Calculated properties

We ran RPBE at r2SCAN's lattice on the H interstitial paired with a Ti dopant on a Si site in beta-Si3N4 [P6_3/m, #176] (charge -2, Cs symmetry, local vibrational mode: the highest of 7) and found that its harmonic wavenumber (84-site cell, one k-point) is 1731 cm-1.
We ran rev-vdW-DF2 on the band of the Mo-O stretch of O bonded to Hf and Mo (the lower in wavenumber of 2 such; one mode per cell) at the reacting site after the step MoO2Cl2 → MoO2Cl* + Cl* on clean monoclinic HfO2(-111) surface (slab model with a cell area of 1.3 nm²) (remark: such values missed their lab check in r2SCAN+rVV10; the product may have lower forms) and found that its harmonic wavenumber is 819 cm-1.
When a gain peak (mostly the Si-H stretch of SiH bonded to three Si) in the infrared difference spectrum (after less before, reacting groups only, field normal to the surface, 20 cm-1 line width) of the step SiH3Cl(g) → SiH3* + Cl* (at two bonded surface atoms (bare Si and bare Si)) on Si(110) covered with hydrogen except at the reacting site (slab model with a cell area of 1.3 nm²) is calculated with r2SCAN+rVV10 (remark: the product may have lower forms), the harmonic wavenumber is 2176 cm-1.
We ran DFT (PBEsol) on the band of the Al-F stretch of F bonded to Al (mixed with the motion of the slab's own bonds; 7 modes per cell) on fluorinated α-Al2O3(0001), with 5.1 terminal F and 5.1 bridging F per nm² (slab model with a cell area of 1.4 nm²) (remark: such values missed their lab check in r2SCAN+rVV10) and found that its harmonic wavenumber (intensity-weighted mean) is 920 cm-1.
We ran r2SCAN+rVV10 on a gain peak (mostly the antisymmetric C-H stretch of CH3 bonded to Si; the higher in wavenumber of 2 such) in the infrared difference spectrum (after less before, reacting groups only, field normal to the surface, 20 cm-1 line width) of the step N-H* + SiMe3(NMe2) → N-SiMe3* + HNMe2 on AlN(10-10), with one NH2 on each top Al and one H on each top N (0.9 nm² cell) (remark: the product may have lower forms) and found that its harmonic wavenumber is 3117 cm-1.
We ran DFT (r2SCAN) on a C self-interstitial paired with a B dopant on a Si site in 4H-SiC (4H polytype, charge 0, Cs symmetry, local vibrational mode: the highest of 5, shared by the defect's B and C) and found that its harmonic wavenumber is 1390 cm-1, its harmonic wavenumber (¹³C in place of ¹²C at the defect's C) is 1362 cm-1 and its harmonic wavenumber (¹⁰B in place of ¹¹B at the defect's B) is 1422 cm-1.
When the band of the rock of SiH3 bonded to O (2 modes per cell) at the reacting site after the step Hf-O-H* + SiH3(NiPr2) → Hf-O-SiH3* + HNiPr2 (earlier: HfCl4 binds at O-H and loses Cl as HCl, then H2O replaces the grafted group's Cl with OH, releasing HCl (three times)) on α-cristobalite SiO2(101) slab bearing 4.9 single silanols (≡Si-OH) per square nanometer of surface (slab model with a cell area of 1.6 nm²) is calculated with DFT (PBEsol) (remark: such values missed their lab check in r2SCAN+rVV10; the product may have lower forms), the harmonic wavenumber (intensity-weighted mean) is 695 cm-1.
When gaseous TiI3 (name: titanium triiodide) is calculated with ωB97X-D3(BJ), the harmonic wavenumber (mode 1 of 6 in ascending order) is 43 cm-1, the harmonic wavenumber (mode 2 of 6 in ascending order) is 45 cm-1, the harmonic wavenumber (mode 3 of 6 in ascending order) is 60 cm-1, the harmonic wavenumber (mode 4 of 6 in ascending order) is 169 cm-1, the harmonic wavenumber (mode 5 of 6 in ascending order) is 365 cm-1 and the harmonic wavenumber (mode 6 of 6 in ascending order) is 366 cm-1.
When the band of the Ge-H stretch of GeH bonded to three Ge (2 modes per cell) at the reacting site before the step H2S(g) → SH* + H* (at two bonded surface atoms (bare Ge and bare Ge)) on otherwise H-covered Ge(110) (1.4 nm² cell) is calculated with r2SCAN+rVV10, the harmonic wavenumber (intensity-weighted mean) is 2033 cm-1, the anharmonic wavenumber (Morse estimate) is 1952 cm-1 and the harmonic wavenumber with D in place of H is 1447 cm-1.
We ran RPBE at r2SCAN's lattice on N on O's site next to a vacancy of In in InGaZnO4 [P2/m] (Ga and Zn ordered in rows, charge +4, C1 symmetry, local vibrational mode: the highest of 5) (remark: its lab check passed, but had no case like this; the structure may be metastable in r2SCAN) and found that its harmonic wavenumber is 1452 cm-1.
When the H interstitial paired with an In vacancy in indium phosphide (InP) (charge -2, C3v symmetry, local vibrational mode: the 3rd highest of 3, mostly of atoms other than the defect's H, in a phonon gap) is calculated with PBEsol at r2SCAN's lattice (remark: its lab check passed, but had no case like this), the harmonic wavenumber (64-site cell, one k-point) is 201 cm-1.
We ran HSE06 at r2SCAN's lattice on Si on Hf's site next to interstitial H in HfZrO4 [Pc] (polar orthorhombic phase, Hf and Zr in alternate (001) planes, charge +1, C1 symmetry, local vibrational mode: the 2nd highest of 2, a bend or wag of H across its bond to O) (remark: the structure may be metastable in r2SCAN) and found that its harmonic wavenumber is 1188 cm-1.
When the band of the rock of AsH2 bonded to Si (one mode per cell) at the reacting site after the step AsH3(g) → AsH2* + H* (at the two atoms of one dimer (bare Si and bare Si)) on clean Si0.5Ge0.5(001)-2×1 (slab model with a cell area of 2.5 nm²) is calculated with DFT (PBEsol) (remark: the product may have lower forms), the harmonic wavenumber is 602 cm-1.
When gaseous RuH3⁻ (singlet, anion of: ruthenium trihydride) is calculated with ωB97X-D3(BJ) (remark: a ground state's spin is unsure), the harmonic wavenumber (mode 1 of 6 in ascending order) is 500 cm-1, the harmonic wavenumber (mode 2 of 6 in ascending order) is 500 cm-1, the harmonic wavenumber (mode 3 of 6 in ascending order) is 703 cm-1, the harmonic wavenumber (mode 4 of 6 in ascending order) is 1842 cm-1, the harmonic wavenumber (mode 5 of 6 in ascending order) is 1842 cm-1 and the harmonic wavenumber (mode 6 of 6 in ascending order) is 1930 cm-1.